Computed values

Task: estimate the LAK on r²SCAN geometries result for β-Ga2O3 (C2/m) with F on 2.78% of the O sites (1.6×10²¹ cm⁻³) (periodic array of neutral dopants, site beside 3 Ga (1 of them tetrahedral), at the undoped r2SCAN lattice, site symmetry m, no spin-orbit coupling) (remark: the same calculation in HSE06 missed its lab check; another form is close in energy, and other methods may prefer it).
Answer: optical bandgap increase with E$_{F}$ raised rigidly in the undoped host bands to give the same electron count 1.350 eV, m*$_{opt}$ (undoped host, rigid bands, same electron concentration) 0.483 m_e and unscreened plasma energy of the undoped host in the rigid-band approximation at the same electron concentration 2.13 eV

Task: estimate the r2SCAN result for diamond-structure Ge (Fd-3m) in which B replaces 0.781% of the atoms (N_B = 3.4×10²⁰ cm⁻³) (neutral dopants in a periodic supercell, undoped r2SCAN lattice parameters, without SOC, CBM taken at L) (remark: the same calculation in HSE06 missed its lab check).
Answer: optical bandgap increase of the undoped host with as many holes in a homogeneous neutralizing background 0.425 eV, optical mass m$_{opt}$ with the acceptors replaced by host atoms and jellium at the same hole count 0.267 m_e and unscreened Drude plasma frequency of the pure host with equivalent jellium-compensated hole doping 1.33 eV

Q: What does LAK on r²SCAN geometries give for diamond-structure Ge (Fd-3m) in which P replaces 0.781% of the atoms (N_P = 3.4×10²⁰ cm⁻³) (neutral dopants in a periodic supercell, undoped r2SCAN lattice parameters, without SOC, CBM taken at L) (remark: the same calculation in HSE06 missed its lab check; the sampled k-points may miss some valleys)?
A: The absorption-edge blueshift for the pristine host with as many added electrons and a uniform compensating background is 0.256 eV, the m*$_{opt}$ (undoped host + jellium, same electron concentration) is 0.158 m_e and the bare plasma energy of the jellium-doped host at the same electron density is 1.73 eV.

Task: estimate the TASK on r²SCAN geometries result for InAs (F-43m) with Si on 3.12% of the In sites (5.6×10²⁰ cm⁻³) (periodic array of neutral dopants, at the undoped r2SCAN+rVV10 lattice, no spin-orbit coupling) (remark: the same calculation in HSE06 missed its lab check).
Answer: optical bandgap increase with E$_{F}$ raised rigidly in the undoped host bands to give the same electron count 1.381 eV, m*$_{opt}$ (undoped host, rigid bands, same electron concentration) 0.263 m_e and unscreened plasma energy of the undoped host in the rigid-band approximation at the same electron concentration 1.71 eV

Q: What does HSE06 on r²SCAN geometries give for InGaZnO4 (R3m) with F on 2.78% of the O sites (1.4×10²¹ cm⁻³) (crystal with Ga and Zn in separate layers, periodic array of neutral dopants, site beside 1 Ga and 3 Zn, at the undoped r2SCAN lattice, site symmetry m, no spin-orbit coupling) (remark: this method missed its lab check; another form is close in energy, and other methods may prefer it)?
A: The optical bandgap increase with E$_{F}$ raised rigidly in the undoped host bands to give the same electron count is 1.341 eV, the m*$_{opt}$ (undoped host, rigid bands, same electron concentration) is 0.455 m_e and the unscreened plasma energy of the undoped host in the rigid-band approximation at the same electron concentration is 2.03 eV.

Task: estimate the r2SCAN result for β-Ga2O3 (C2/m) with Ti on 4.17% of the Ga sites (1.6×10²¹ cm⁻³) (periodic array of neutral dopants, site beside 6 O, at the undoped r2SCAN lattice, site symmetry m, no spin-orbit coupling) (remark: the same calculation in HSE06 missed its lab check; dopant states pin the Fermi level, so the carrier count is an estimate).
Answer: optical bandgap increase with E$_{F}$ raised rigidly in the undoped host bands to give the same electron count 0.277 eV, m*$_{opt}$ (undoped host, rigid bands, same electron concentration) 0.298 m_e and unscreened plasma energy of the undoped host in the rigid-band approximation at the same electron concentration 0.663 eV

Q: What does r2SCAN give for diamond-structure Ge (Fd-3m) in which Al replaces 1.85% of the atoms (N_Al = 8.1×10²⁰ cm⁻³) (neutral dopants in a periodic supercell, undoped r2SCAN lattice parameters, without SOC, CBM taken at L) (remark: the same calculation in HSE06 missed its lab check)?
A: The ΔE$_{BM}$ (pristine host, rigid-band model, equal hole density) is 0.677 eV, the m$_{opt}$ (pristine host, rigid-band model, equal hole density) is 0.293 m_e and the bare plasma energy for the same number of holes in the rigid bands of the undoped host is 1.95 eV.

Task: estimate the r2SCAN result for In2O3 (Ia-3) with Cl on 4.17% of the O sites (1.9×10²¹ cm⁻³) (periodic array of neutral dopants, at the undoped r2SCAN lattice, no spin-orbit coupling) (remark: the same calculation in HSE06 missed its lab check).
Answer: optical bandgap increase with E$_{F}$ raised rigidly in the undoped host bands to give the same electron count 1.716 eV, m*$_{opt}$ (undoped host, rigid bands, same electron concentration) 0.463 m_e and unscreened plasma energy of the undoped host in the rigid-band approximation at the same electron concentration 2.38 eV

Task: estimate the LAK on r²SCAN geometries result for diamond-structure Ge (Fd-3m) in which In replaces 0.463% of the atoms (N_In = 2.0×10²⁰ cm⁻³) (neutral dopants in a periodic supercell, undoped r2SCAN lattice parameters, without SOC, CBM taken at L) (remark: the same calculation in HSE06 missed its lab check).
Answer: shift of the absorption edge to higher energy 0.244 eV, optical (conductivity) effective mass of holes 0.274 m_e and unscreened plasma frequency 1.01 eV

Q: What does TASK on r²SCAN geometries give for β-Ga$_{2}$O$_{3}$:Sn (C2/m) with [Sn] = 3.2×10²¹ cm⁻³ (8.33% of the Ga sites) (ordered array of neutral impurities, 6 nearest-neighbor O, pure host's r2SCAN lattice, local symmetry C$_{s}$, spin-orbit coupling neglected) (remark: the same calculation in HSE06 missed its lab check)?
A: The optical bandgap increase with E$_{F}$ raised rigidly in the undoped host bands to give the same electron count is 1.821 eV, the m*$_{opt}$ (undoped host, rigid bands, same electron concentration) is 0.597 m_e and the unscreened plasma energy of the undoped host in the rigid-band approximation at the same electron concentration is 2.71 eV.

Q: What does TASK on r²SCAN geometries give for ZnO (P63mc) with Hf on 2.08% of the Zn sites (8.8×10²⁰ cm⁻³) (periodic array of neutral dopants, at the undoped r2SCAN lattice, no spin-orbit coupling) (remark: the same calculation in HSE06 missed its lab check)?
A: The optical bandgap increase with E$_{F}$ raised rigidly in the undoped host bands to give the same electron count is 1.584 eV, the m*$_{opt}$ (undoped host, rigid bands, same electron concentration) is 0.506 m_e and the unscreened plasma energy of the undoped host in the rigid-band approximation at the same electron concentration is 2.19 eV.

Task: estimate the TASK on r²SCAN geometries result for crystalline InGaZnO$_{4}$ (R3m) at a substitutional Zr doping level of 3.1×10²¹/cm³ (Zn-site fraction 25%) (crystalline, Ga and Zn in distinct layers, ordered neutral dopants, lattice constants fixed at pristine r2SCAN values, SOC neglected) (remark: the same calculation in HSE06 missed its lab check).
Answer: optical bandgap increase with E$_{F}$ raised rigidly in the undoped host bands to give the same electron count 2.625 eV, m*$_{opt}$ (undoped host, rigid bands, same electron concentration) 0.783 m_e and unscreened plasma energy of the undoped host in the rigid-band approximation at the same electron concentration 3.29 eV

Task: estimate the HSE06 on r²SCAN geometries result for GaN (P63mc) with Be on 2.78% of the Ga sites (1.2×10²¹ cm⁻³) (periodic array of neutral dopants, at the undoped r2SCAN lattice, no spin-orbit coupling) (remark: this method missed its lab check).
Answer: ΔE$_{BM}$ (pristine host, rigid-band model, equal hole density) 0.297 eV, m$_{opt}$ (pristine host, rigid-band model, equal hole density) 1.36 m_e and bare plasma energy for the same number of holes in the rigid bands of the undoped host 1.11 eV

Task: estimate the LAK on r²SCAN geometries result for InP (F-43m) with Mg replacing 3.12% of the In atoms (6.1×10²⁰ cm⁻³) (ordered neutral dopants, r2SCAN+rVV10 lattice parameters of the pristine host, spin-orbit coupling neglected) (remark: the same calculation in HSE06 missed its lab check).
Answer: shift of the absorption edge to higher energy 0.351 eV, optical (conductivity) effective mass of holes 0.570 m_e and unscreened plasma frequency 1.22 eV

Q: What does HSE06 on r²SCAN geometries give for crystalline InGaZnO$_{4}$ (R3m) at a substitutional La doping level of 3.1×10²¹/cm³ (Zn-site fraction 25%) (crystalline, Ga and Zn in distinct layers, ordered neutral dopants, lattice constants fixed at pristine r2SCAN values, SOC neglected) (remark: this method missed its lab check)?
A: The optical bandgap increase with E$_{F}$ raised rigidly in the undoped host bands to give the same electron count is 2.012 eV, the m*$_{opt}$ (undoped host, rigid bands, same electron concentration) is 0.637 m_e and the unscreened plasma energy of the undoped host in the rigid-band approximation at the same electron concentration is 2.58 eV.

Task: estimate the r2SCAN result for GaAs (F-43m) with Ge on 6.25% of the As sites (1.4×10²¹ cm⁻³) (periodic array of neutral dopants, at the undoped r2SCAN lattice, no spin-orbit coupling) (remark: the same calculation in HSE06 missed its lab check).
Answer: ΔE$_{BM}$ (pristine host, rigid-band model, equal hole density) 0.641 eV, m$_{opt}$ (pristine host, rigid-band model, equal hole density) 0.435 m_e and bare plasma energy for the same number of holes in the rigid bands of the undoped host 2.09 eV

Task: estimate the TASK on r²SCAN geometries result for crystalline InGaZnO$_{4}$ (R3m) at a substitutional W doping level of 1.4×10²¹/cm³ (Ga-site fraction 11.1%) (crystal with separate Ga and Zn layers, neutral dopants in a periodic supercell, undoped r2SCAN lattice parameters, C$_{s}$ site symmetry, without SOC) (remark: the same calculation in HSE06 missed its lab check; another form is close in energy, and other methods may prefer it).
Answer: optical bandgap increase with E$_{F}$ raised rigidly in the undoped host bands to give the same electron count 1.265 eV, m*$_{opt}$ (undoped host, rigid bands, same electron concentration) 0.476 m_e and unscreened plasma energy of the undoped host in the rigid-band approximation at the same electron concentration 1.99 eV

Q: What does LAK on r²SCAN geometries give for heavily Si-doped GaN (P6₃mc) at a doping level of 9.2×10²⁰ cm⁻³ (2.08% of Ga replaced) (periodic dopants in the neutral charge state, lattice vectors of the r2SCAN-relaxed undoped host, spin-orbit effects omitted) (remark: the same calculation in HSE06 missed its lab check)?
A: The optical bandgap increase with E$_{F}$ raised rigidly in the undoped host bands to give the same electron count is 1.290 eV, the m*$_{opt}$ (undoped host, rigid bands, same electron concentration) is 0.420 m_e and the unscreened plasma energy of the undoped host in the rigid-band approximation at the same electron concentration is 1.73 eV.

Q: What does LAK on r²SCAN geometries give for Ge (Fd-3m) with Ga on 1.85% of the Ge sites (8.1×10²⁰ cm⁻³) (periodic array of neutral dopants, at the undoped r2SCAN lattice, no spin-orbit coupling, conduction band edge taken at L) (remark: the same calculation in HSE06 missed its lab check)?
A: The shift of the absorption edge to higher energy is 0.607 eV, the optical (conductivity) effective mass of holes is 0.303 m_e and the unscreened plasma frequency is 1.92 eV.

Task: estimate the TASK on r²SCAN geometries result for hexagonal GaN (P63mc) with Te substituting for 2.78% of the N atoms (1.2×10²¹ cm⁻³) (periodic dopants in the neutral charge state, lattice vectors of the r2SCAN-relaxed undoped host, spin-orbit effects omitted) (remark: the same calculation in HSE06 missed its lab check).
Answer: optical bandgap increase with E$_{F}$ raised rigidly in the undoped host bands to give the same electron count 1.516 eV, m*$_{opt}$ (undoped host, rigid bands, same electron concentration) 0.445 m_e and unscreened plasma energy of the undoped host in the rigid-band approximation at the same electron concentration 1.95 eV

Task: estimate the LAK on r²SCAN geometries result for Ge (Fd-3m) with Ga on 0.463% of the Ge sites (2.0×10²⁰ cm⁻³) (periodic array of neutral dopants, at the undoped r2SCAN lattice, no spin-orbit coupling, conduction band edge taken at L) (remark: the same calculation in HSE06 missed its lab check).
Answer: shift of the absorption edge to higher energy 0.264 eV, optical (conductivity) effective mass of holes 0.269 m_e and unscreened plasma frequency 1.02 eV

Q: What does HSE06 on r²SCAN geometries give for InAs (F-43m) with S replacing 3.12% of the As atoms (5.6×10²⁰ cm⁻³) (ordered neutral dopants, r2SCAN+rVV10 lattice parameters of the pristine host, spin-orbit coupling neglected) (remark: this method missed its lab check)?
A: The optical bandgap increase with E$_{F}$ raised rigidly in the undoped host bands to give the same electron count is 1.467 eV, the m*$_{opt}$ (undoped host, rigid bands, same electron concentration) is 0.230 m_e and the unscreened plasma energy of the undoped host in the rigid-band approximation at the same electron concentration is 1.83 eV.

Q: What does r2SCAN give for GaAs (F-43m) with Sn replacing 3.7% of the Ga atoms (8.1×10²⁰ cm⁻³) (periodic dopants in the neutral charge state, lattice vectors of the r2SCAN-relaxed undoped host, spin-orbit effects omitted) (remark: the same calculation in HSE06 missed its lab check; the sampled k-points may miss some valleys)?
A: The absorption-edge blueshift for the pristine host with as many added electrons and a uniform compensating background is 0.814 eV, the m*$_{opt}$ (undoped host + jellium, same electron concentration) is 0.204 m_e and the bare plasma energy of the jellium-doped host at the same electron density is 2.35 eV.

Q: What does LAK on r²SCAN geometries give for diamond-structure Ge (Fd-3m) in which B replaces 0.463% of the atoms (N_B = 2.0×10²⁰ cm⁻³) (neutral dopants in a periodic supercell, undoped r2SCAN lattice parameters, without SOC, CBM taken at L) (remark: the same calculation in HSE06 missed its lab check)?
A: The shift of the absorption edge to higher energy is 0.269 eV, the optical (conductivity) effective mass of holes is 0.269 m_e and the unscreened plasma frequency is 1.02 eV.

Task: estimate the r2SCAN result for crystalline germanium (Fd-3m) with 3.4×10²⁰ cm⁻³ of thallium impurities occupying 0.781% of the lattice sites (periodically repeated neutral dopants, lattice constants fixed at the undoped r2SCAN values, no SOC, L-point conduction band edge) (remark: the same calculation in HSE06 missed its lab check).
Answer: ΔE$_{BM}$ (pristine host, rigid-band model, equal hole density) 0.421 eV, m$_{opt}$ (pristine host, rigid-band model, equal hole density) 0.267 m_e and bare plasma energy for the same number of holes in the rigid bands of the undoped host 1.33 eV

Q: What does r2SCAN give for heavily Ti-doped ZnO (P6₃mc) at a doping level of 8.8×10²⁰ cm⁻³ (2.08% of Zn replaced) (periodic dopants in the neutral charge state, lattice vectors of the r2SCAN-relaxed undoped host, spin-orbit effects omitted) (remark: the same calculation in HSE06 missed its lab check)?
A: The optical bandgap increase with E$_{F}$ raised rigidly in the undoped host bands to give the same electron count is 1.648 eV, the m*$_{opt}$ (undoped host, rigid bands, same electron concentration) is 0.523 m_e and the unscreened plasma energy of the undoped host in the rigid-band approximation at the same electron concentration is 2.16 eV.

Q: What does r2SCAN give for hexagonal ZnO (P63mc) with Ga substituting for 6.25% of the Zn atoms (2.6×10²¹ cm⁻³) (periodic dopants in the neutral charge state, lattice vectors of the r2SCAN-relaxed undoped host, spin-orbit effects omitted) (remark: the same calculation in HSE06 missed its lab check)?
A: The optical bandgap increase with E$_{F}$ raised rigidly in the undoped host bands to give the same electron count is 1.998 eV, the m*$_{opt}$ (undoped host, rigid bands, same electron concentration) is 0.584 m_e and the unscreened plasma energy of the undoped host in the rigid-band approximation at the same electron concentration is 2.50 eV.

Q: What does LAK on r²SCAN geometries give for SnO$_{2}$ (P42/mnm) heavily doped with Sb to 1.1×10²¹ cm⁻³ (4.17% substitution of Sn) (periodic dopants in the neutral charge state, lattice vectors of the r2SCAN-relaxed undoped host, spin-orbit effects omitted) (remark: the same calculation in HSE06 missed its lab check)?
A: The optical bandgap increase with E$_{F}$ raised rigidly in the undoped host bands to give the same electron count is 1.445 eV, the m*$_{opt}$ (undoped host, rigid bands, same electron concentration) is 0.408 m_e and the unscreened plasma energy of the undoped host in the rigid-band approximation at the same electron concentration is 1.97 eV.

Q: What does LAK on r²SCAN geometries give for GaAs (F-43m) with S replacing 3.7% of the As atoms (8.1×10²⁰ cm⁻³) (periodic dopants in the neutral charge state, lattice vectors of the r2SCAN-relaxed undoped host, spin-orbit effects omitted) (remark: the same calculation in HSE06 missed its lab check)?
A: The optical bandgap increase with E$_{F}$ raised rigidly in the undoped host bands to give the same electron count is 0.661 eV, the m*$_{opt}$ (undoped host, rigid bands, same electron concentration) is 0.217 m_e and the unscreened plasma energy of the undoped host in the rigid-band approximation at the same electron concentration is 2.27 eV.

Q: What does LAK on r²SCAN geometries give for SnO$_{2}$ (P42/mnm) heavily doped with W to 1.1×10²¹ cm⁻³ (4.17% substitution of Sn) (periodic dopants in the neutral charge state, lattice vectors of the r2SCAN-relaxed undoped host, spin-orbit effects omitted) (remark: the same calculation in HSE06 missed its lab check; dopant states pin the Fermi level, so the carrier count is an estimate)?
A: The optical bandgap increase with E$_{F}$ raised rigidly in the undoped host bands to give the same electron count is 1.046 eV, the m*$_{opt}$ (undoped host, rigid bands, same electron concentration) is 0.357 m_e and the unscreened plasma energy of the undoped host in the rigid-band approximation at the same electron concentration is 1.56 eV.

Task: estimate the TASK on r²SCAN geometries result for substitutional Ge_(1−x)Te_x (Fd-3m, x = 3.12%, [Te] = 1.4×10²¹ cm⁻³) (neutral dopants in a periodic supercell, undoped r2SCAN lattice parameters, without SOC, CBM taken at L) (remark: the same calculation in HSE06 missed its lab check).
Answer: optical bandgap increase with E$_{F}$ raised rigidly in the undoped host bands to give the same electron count 0.897 eV, m*$_{opt}$ (undoped host, rigid bands, same electron concentration) 0.237 m_e and unscreened plasma energy of the undoped host in the rigid-band approximation at the same electron concentration 3.99 eV

Q: What does TASK on r²SCAN geometries give for In$_{2}$O$_{3}$ (cubic, Ia-3) with a substitutional Si content of 9.5×10²⁰/cm³ (3.12% of In lattice sites) (charge-neutral periodic doping, site bonded to 6 oxygen atoms, cell fixed to the undoped r2SCAN lattice, dopant site symmetry -3, no spin-orbit interaction) (remark: the same calculation in HSE06 missed its lab check; another form is close in energy, and other methods may prefer it)?
A: The optical bandgap increase with E$_{F}$ raised rigidly in the undoped host bands to give the same electron count is 1.128 eV, the m*$_{opt}$ (undoped host, rigid bands, same electron concentration) is 0.397 m_e and the unscreened plasma energy of the undoped host in the rigid-band approximation at the same electron concentration is 1.82 eV.